cubic zinc telluride, N_Te, charge state -1, free-carrier scattering neglected, defect concentration 1 × 10²⁰ cm⁻³, T = 300 K, RTA
functional: PBEsol (partly with r2SCAN force constants) + T-matrix and Boltzmann transport
remark: the same calculation in r2SCAN missed its lab check on dopants that give free carriers; the defect's scattering is probably a little low
frequency below which phonons carry 50% of the heat: 0.88 THz
cutoff phonon mean free path for 50% accumulation of κ_lat: 470 nm

attack of F⁻(aq) that cleaves the Zr–O linkage in Zr(OSiH₃)₂(OH)–OSiH₃ (a molecular model of zirconium silicate), 3 extra explicit H2O, [etchant] = 1 M, incoming ligand coordinates to the metal first
functional: ωB97M-V/SMD//B3LYP-D4
remark: this method missed its lab check; includes the metal's uptake of water; the metal may hold too few waters; forms with a further bridge, which can be much lower, were left out
reactant complex (RC) electronic energy relative to infinitely separated reactants: -116.3 kJ/mol
relative electronic energy of TS1 (Zr–F bond forming, separated reactants = 0): -87.2 kJ/mol
electronic energy of INT1 (scissile bond intact, new group other than water bound to the metal) relative to the isolated reactants: -146.3 kJ/mol
second-step (2 H transfers) transition-state electronic energy relative to the reactants at infinite separation: -99.2 kJ/mol
ΔE_elec (separated reactants → Int2, bond intact, new metal-bound group other than H2O): -117.2 kJ/mol
electronic energy of TS3 (Zr-O bond cleavage) relative to the separated reactants: -92.1 kJ/mol

H-covered Ge(111) with one adatom bound to each topmost Ge, etch step (*Ge)GeH(OH)2 + HF(g) + H2O(g) → *GeH + GeHF(OH)2(g) + H2O(g) (HF breaking the last Ge-Ge back bond, with H2O as the proton's relay), 1.25 nm² supercell
functional: HSE06-D3(BJ)//r2SCAN+rVV10
remark: r2SCAN+rVV10 missed its lab check on barriers
activation barrier relative to the adsorbed reactants: 1.80 eV
TS energy relative to isolated reactants: 0.69 eV
Ea,rev (from adsorbed products): 1.16 eV
effective barrier (largest energy rise from an earlier to a later state along the pathway, including desorption): 1.80 eV

atomic N on the Cu(111) surface, the most weakly bound atom of an adsorbed layer of 5.9 N atoms/nm² (3 per cell), with the others left on the surface, most stable site
functional: rev-vdW-DF2
remark: this atom moved to a lower site on the surface, so it may no longer be the most weakly bound; metastable, as a structure with two adatoms bonded lies lower
Δr_max of the host atoms (due to all N in the cell): 0.98 Å
host-lattice strain energy per cell due to all N atoms: 2.91 eV

H-covered InN(0001)-2×2 with N adatoms, reaction GaCl3(g) + H* → GaCl2* + HCl(g) (exchange with a surface group; the molecule's Cl atom bonds to the surface group's H atom, and the rest of the molecule stays on the surface) at a surface N adatom, 1.30 nm² cell
functional: r2SCAN+rVV10
ZPE shift of the initial-state adsorption energy (before reaction): 0.03 eV
zero-point energy correction to the reaction energy from the separated reactants to the separated products: -0.12 eV

SiHMe3 adsorbed on fluorinated bixbyite Y2O3(111), with 3.1 bridging F per nm², coverage 0.52 per nm², intact
functional: ωB97M-V//r2SCAN+rVV10
remark: not checked against measurements
adsorption energy, negative when adsorption is favourable: -0.90 eV

tungsten carbide (#187), Fe_C
functional: RPBE on r2SCAN geometries
remark: not checked against measurements
heat of solution of iron (references: bulk Fe, diamond-phase carbon): 6.30 eV

Ni_4 cluster on the clean wurtzite ZnO(101̄0) surface, lowest-energy structure found, unreacted with the surface
functional: PBEsol
remark: the same calculation in r2SCAN+rVV10 missed its lab check; the flat form isn't level
E_f/atom, referenced to the bulk metal: 1.74 eV
Eb = (E_slab + n E_atom − E_cluster/slab)/n: 3.72 eV
splitting energy into 2-atom + 2-atom adsorbed clusters: 1.48 eV

bare Si₀.₅Ge₀.₅(100) slab with surface dimers buckled in a p(2 × 2) pattern, Si atom (bonded to 2 N and 2 C) of intact adsorbed SiMe2(NMe2)2, adsorbate coverage of 0.82 per nm²
functional: HSE06 ΔSCF on r2SCAN+rVV10 geometries
remark: its lab check passed, but had no case like this; one random arrangement of the alloy; at best metastable, as a reacted form is lower
Si 2p3/2 BE (vs. E_vac of the adsorbate-free surface, one-point calibration to experiment): 106.80 eV
Si 2p3/2 chemical shift referenced to the substrate's own Si 2p3/2 line: 2.57 eV

HZO (#7), F_O-Y_Hf associate, polar orthorhombic phase, Hf and Zr in alternate (001) planes, charge +1, spin 1/2, on the O site with 2 Hf and 1 Zr at a mean 2.11 Å, about C1 symmetry, nucleus: Zr with 7 O at 2.09 to 2.26 Å, 2.12 Å from the atom with the most spin
functional: HSE06
remark: a lower, rearranged state exists; the isotropic part lacks core polarization
Zr-91 spin-dipolar hyperfine constant A_dip (A∥ = A_iso + 2A_dip): 0.37 MHz

Al₂O₃-on-silicon system with (001) substrate orientation, Al atom (bonded to 5 O at 1.86 to 1.98 Å; 1.8 Å from the defect's centre; 4.8 Å into the amorphous Al2O3 from the interface) at an O vacancy (charge 0; 4.3 Å into the amorphous Al2O3 from the interface) in a stack
functional: PBEsol ΔSCF on HSE06 geometries
remark: atoms' shifts narrowly missed their lab check; one small model of the interface; the frozen core made Al's shifts 12% off in test molecules
Al 2p binding energy shift relative to the average inside the defect-free amorphous Al₂O₃: -0.70 eV
Al 2p initial-state shift with respect to the average binding energy in the interior of the amorphous Al₂O₃ without the defect: -0.15 eV
final-state shift ΔEFS(Al 2p) vs. the mean line inside a-Al₂O₃ without the defect: -0.55 eV

W diffusion along the Σ3(112)[11̄0] symmetric tilt GB in fcc Ir
functional: r2SCAN
remark: this method missed its lab check
segregation energy from the Ir lattice interior, most stable bulk site as reference (negative = stable segregation): -0.05 eV

isolated Bi adatom on single-layer MoTe₂, no chemical reaction with the support
functional: rev-vdW-DF2
remark: the same calculation in r2SCAN+rVV10 missed its lab check
adsorption energy relative to the isolated gas-phase atom (positive = exothermic): 0.46 eV

titanium silicon carbide (#194), O hopping between interstitial positions, O replacing C at rest, the C atom expelled, fastest in-plane direction of (001), 1 bar H₂O + 1 bar H₂, ideal dilute solution, no compound phase
functional: r2SCAN + harmonic transition-state theory
remark: not checked against measurements; the lowest interstitial has a host atom off its site, which may take a high barrier to reach; reaching this path from the most stable site may cost more; beyond the dilute limit, so only a formal value
base-10 logarithm of the permeability in atoms per meter per second at 100 °C: 10.1
base-10 logarithm of the permeability in atoms per meter per second at 400 °C: 14.7
base-10 logarithm of the permeability in atoms per meter per second at 800 °C: 17.0

trinickel silicide (#221), vacancy-assisted Y migration, Ni sublattice, paired with V_Ni, rich limits at the elemental references or the onset of spontaneous vacancy formation, other compounds not considered
functional: RPBE on r2SCAN geometries
remark: the same calculation in r2SCAN missed its lab check; diffusion in real samples may be far faster
activation energy of diffusion with equilibrium vacancies, Ni-rich: 1.94 eV
activation energy of diffusion with equilibrium vacancies, Si-rich: 1.37 eV

reaction SiHCl3* → SiHCl2* + Cl* on Si-terminated PtSi(011) (axes b < a < c) precovered with 6.3 Cl per nm², 1.58 nm² surface supercell
functional: optB88-vdW//rev-vdW-DF2
remark: the same calculation in rev-vdW-DF2 missed its lab check on clean surfaces' barriers; the layer rearranges into a higher form than its reference, and a lower one may exist; the barrier may be too high, as the path starts above the reactants' lowest state; the surface itself rearranges
Ea,rev (from separately adsorbed products): 1.54 eV

substitutional Cl at the O site in a-InGaZnO with In:Ga:Zn = 1:1:4, on O site, pre-defect bond distances to Ga/Zn/Zn = 1.82/1.90/1.94 Å
functional: HISS
remark: a learned potential made the glass; not checked against measurements; one site in one model
Fermi level, counted upwards from the conduction band minimum, at which the ion takes two electrons and parts into a neutral O vacancy and a distant ion (charge +1): 0.37 eV

an O vacancy near the interface of nitrided SiO2 on Si(001), 4.0 Å into the amorphous SiO2 from interface 1, at a site bonded to 2 Si
functional: HSE06
remark: one site in one model; one charge is only metastable; this method missed its lab check; includes rebonding
mass-weighted displacement ΔQ between charge states +1 and 0: 11.3 amu^½ Å

Al(CH3)2 adsorbed on Al/Ir-terminated IrAl(110) precovered with 3.9 Al per nm², 1.02 nm² cell
functional: rev-vdW-DF2
sum of net atomic Bader charges over the adsorbate: 0.53 e
adsorption-induced work function change: 0.27 eV
wavenumber of the stiffest harmonic adsorbate mode: 2981 1/cm

sellaite (magnesium fluoride), Nb_Mg
functional: HSE06
E_ZPL (electron capture, initial charge +2): 5.32 eV
relaxation energy E_rel (electron capture, initial charge +2): 1.70 eV
⟨ħω⟩ (e⁻ capture, initial q = +2): 73 meV
Huang–Rhys factor (lower bound) for electron capture in the +2 charge state: 23.3
classical electron capture barrier for charge state +2: 1.93 eV
peak emission energy Eem for electron capture at charge +2 (if radiative): 3.62 eV

gas-phase protolysis Ru(MeCp)2 + HI → Ru(MeCp)I + MeCpH, MeCpH: 1-methylcyclopentadiene
functional: PBE0-D3(BJ)//ωB97X-D3(BJ)
remark: the same calculation in ωB97M-V missed its lab check on transition metals' reaction enthalpies
ΔH_rxn at 298 K: 166.1 kJ/mol

the reaction HCOOH* → COOH* + H* on Ru(10-15) precovered with 1.8 (EtCp) per nm², 1.69 nm² cell
functional: harmonic transition-state theory on r2SCAN+rVV10//rev-vdW-DF2
remark: the same calculation in rev-vdW-DF2 missed its lab check on clean surfaces' barriers; the saddle is mainly another motion than the bond's breaking
log10 of the backward rate constant in site⁻¹ s⁻¹ at 300 °C and unit coverages: 4.2

Nb in place of one Si atom in the top plane of the Si-terminated NbSi2(10-12) surface
functional: RPBE on rescaled rev-vdW-DF2 geometries
remark: the same calculation in rev-vdW-DF2 missed its lab check on pure metals
substitution energy E_sub (Nb on the Si site, elemental solid reference states): 1.74 eV
segregation energy E_seg with respect to the same type of site at a depth of 4.1 Å (negative if this site is favoured): -0.08 eV

wurtzite gallium nitride (#186), Al_Ga-Liᵢ associate, in the q = +1 charge state
functional: r2SCAN
Bader charge of one N atom 0.1 Å from the defect center: -1.84 e
average partial charge from Bader analysis of 3 gallium atoms 2.0 Å away from the defect center: 1.58 e
N Bader charge averaged over 2 atoms of the type with the lower signed value among 2 types 3.1 Å from the defect center: -1.80 e
mean Bader charge on the 3 N atoms in the higher-valued of 2 groups at 3.1 Å from the defect centre: -1.63 e
Bader charge on a single N atom at 3.2 Å from the defect centre, the lower of 2 distinct values there: -1.80 e
N QTAIM charge (single atom, 3.2 Å from the defect centre, higher-valued of 2 site types there): -1.66 e